Calculated properties

[RPBE + a Boltzmann size-effect model] Heusler Ni2HfAl [Fm-3m], averaged over orientations, single crystal with fully diffuse surfaces (remark: not checked against measurements; its bulk resistivity comes from a calculation that missed its lab check): electrical resistivity at T = 295 K for a square cross-section interconnect line with 5 nm width = 56.7 μΩ-cm, electrical resistivity at T = 295 K for a square cross-section interconnect line with 10 nm width = 46.0 μΩ-cm, electrical resistivity at T = 295 K for a square cross-section interconnect line with 20 nm width = 40.9 μΩ-cm, electrical resistivity at T = 295 K for a square cross-section interconnect line with 50 nm width = 38.0 μΩ-cm
[r2SCAN + a Boltzmann size-effect model] CaNiN [P42/mmc], (111) top surface, current in that plane and perpendicular to [1-10], single crystal with fully diffuse surfaces (remark: not checked against measurements; its bulk resistivity comes from a calculation that missed its lab check): electrical resistivity at T = 295 K for a square cross-section interconnect line with 5 nm width = 1160 μΩ-cm, electrical resistivity at T = 295 K for a square cross-section interconnect line with 10 nm width = 622 μΩ-cm, electrical resistivity at T = 295 K for a square cross-section interconnect line with 20 nm width = 351 μΩ-cm
[r2SCAN + a Boltzmann size-effect model] Heusler Rh₂CuSn [Fm3̄m, No. 225], single-crystalline, (111) top surface, in-plane current with I ⟂ [101̄], specularity parameter p = 0 at all surfaces (remark: not checked against measurements; its bulk resistivity comes from a calculation that missed its lab check): electrical resistivity at T = 295 K for a square cross-section interconnect line with 5 nm width = 28.9 μΩ-cm, electrical resistivity at T = 295 K for a square cross-section interconnect line with 10 nm width = 17.0 μΩ-cm, electrical resistivity at T = 295 K for a square cross-section interconnect line with 20 nm width = 10.9 μΩ-cm
[r2SCAN + a Boltzmann size-effect model] CrB-type ScSi [Cmcm, No. 63], single-crystalline, (111) top surface, in-plane current with I ⟂ [11̄0], specularity parameter p = 0 at all surfaces (remark: not checked against measurements; its bulk resistivity comes from a calculation that missed its lab check): electrical resistivity at T = 295 K for a square cross-section interconnect line with 5 nm width = 75.5 μΩ-cm, electrical resistivity at T = 295 K for a square cross-section interconnect line with 10 nm width = 51.1 μΩ-cm, electrical resistivity at T = 295 K for a square cross-section interconnect line with 20 nm width = 38.8 μΩ-cm
[RPBE + a Boltzmann size-effect model] NaCl-type ZrP, single-crystalline, specularity parameter p = 0, average over crystal orientations (remark: not checked against measurements; its bulk resistivity comes from a calculation that missed its lab check): electrical resistivity at T = 295 K for a square cross-section interconnect line with 5 nm width = 48.3 μΩ-cm, electrical resistivity at T = 295 K for a square cross-section interconnect line with 10 nm width = 38.3 μΩ-cm, electrical resistivity at T = 295 K for a square cross-section interconnect line with 20 nm width = 33.6 μΩ-cm, electrical resistivity at T = 295 K for a square cross-section interconnect line with 50 nm width = 31.0 μΩ-cm
[PBEsol + a Boltzmann size-effect model] body-centered cubic V, single-crystalline, specularity parameter p = 0, average over crystal orientations (remark: not checked against measurements; the mean free path is too short for Boltzmann transport to be reliable): electrical resistivity at T = 295 K for a square cross-section interconnect line with 5 nm width = 29.3 μΩ-cm, electrical resistivity at T = 295 K for a square cross-section interconnect line with 10 nm width = 26.0 μΩ-cm, electrical resistivity at T = 295 K for a square cross-section interconnect line with 20 nm width = 24.5 μΩ-cm, electrical resistivity at T = 295 K for a square cross-section interconnect line with 50 nm width = 23.6 μΩ-cm
[r2SCAN + a Boltzmann size-effect model] L10 PtCd, single-crystalline, (111) top surface, in-plane current with I ⟂ [11̄0], specularity parameter p = 0 at all surfaces (remark: not checked against measurements; its bulk resistivity comes from a calculation that missed its lab check): electrical resistivity at T = 295 K for a square cross-section interconnect line with 5 nm width = 17.6 μΩ-cm, electrical resistivity at T = 295 K for a square cross-section interconnect line with 10 nm width = 10.6 μΩ-cm, electrical resistivity at T = 295 K for a square cross-section interconnect line with 20 nm width = 6.98 μΩ-cm
[r2SCAN + a Boltzmann size-effect model] TaB [Cmcm], (101) top surface, current along [10-1], single crystal with fully diffuse surfaces (remark: not checked against measurements; its bulk resistivity comes from a calculation that missed its lab check): electrical resistivity at T = 295 K for a square cross-section interconnect line with 5 nm width = 40.1 μΩ-cm, electrical resistivity at T = 295 K for a square cross-section interconnect line with 10 nm width = 25.1 μΩ-cm, electrical resistivity at T = 295 K for a square cross-section interconnect line with 20 nm width = 17.3 μΩ-cm
[r2SCAN + a Boltzmann size-effect model] Ta₂Si [I4/mcm, No. 140], single-crystalline, (110) top surface, in-plane current with I ⟂ [001], specularity parameter p = 0 at all surfaces (remark: not checked against measurements; its bulk resistivity comes from a calculation that missed its lab check): electrical resistivity at T = 295 K for a square cross-section interconnect line with 5 nm width = 82.7 μΩ-cm, electrical resistivity at T = 295 K for a square cross-section interconnect line with 10 nm width = 61.7 μΩ-cm, electrical resistivity at T = 295 K for a square cross-section interconnect line with 20 nm width = 51.7 μΩ-cm
[r2SCAN + a Boltzmann size-effect model] Laves phase Mg₂Cu₃Si, single-crystalline, specularity parameter p = 0, average over crystal orientations (remark: not checked against measurements; its bulk resistivity comes from a calculation that missed its lab check): electrical resistivity at T = 295 K for a square cross-section interconnect line with 5 nm width = 42.5 μΩ-cm, electrical resistivity at T = 295 K for a square cross-section interconnect line with 10 nm width = 25.2 μΩ-cm, electrical resistivity at T = 295 K for a square cross-section interconnect line with 20 nm width = 16.5 μΩ-cm, electrical resistivity at T = 295 K for a square cross-section interconnect line with 50 nm width = 11.2 μΩ-cm
[r2SCAN + a Boltzmann size-effect model] D022 Al₃Nb, (001)-oriented D0_22 single crystal, current direction [100], completely diffuse boundary scattering at the surfaces (remark: not checked against measurements; its bulk resistivity comes from a calculation that missed its lab check): electrical resistivity at T = 295 K for a square cross-section interconnect line with 5 nm width = 175 μΩ-cm, electrical resistivity at T = 295 K for a square cross-section interconnect line with 10 nm width = 103 μΩ-cm, electrical resistivity at T = 295 K for a square cross-section interconnect line with 20 nm width = 65.5 μΩ-cm
[r2SCAN + a Boltzmann size-effect model] WRh₃ [P6₃/mmc, No. 194], single-crystalline, (0001) top surface, in-plane current with I ⟂ [112̄0], specularity parameter p = 0 at all surfaces (remark: not checked against measurements; its bulk resistivity comes from a calculation that missed its lab check): electrical resistivity at T = 295 K for a square cross-section interconnect line with 5 nm width = 44.1 μΩ-cm, electrical resistivity at T = 295 K for a square cross-section interconnect line with 10 nm width = 34.0 μΩ-cm, electrical resistivity at T = 295 K for a square cross-section interconnect line with 20 nm width = 28.5 μΩ-cm